| Formula | Symmetry | System | Functional | Seebeck coefficient α for a doping density of 1e+18/cm³ at 600 K [μV K⁻¹] | Seebeck coefficient α for a doping density of 1e+19/cm³ at 600 K [μV K⁻¹] | Seebeck coefficient α for a doping density of 1e+20/cm³ at 600 K [μV K⁻¹] | Seebeck coefficient α for a doping density of 1e+21/cm³ at 600 K [μV K⁻¹] |
|---|---|---|---|---|---|---|---|
| Sr2GaNbO6 | I4/m | electrons | r2SCAN + spin-orbit coupling | -798 | -600 | -402 | -212 |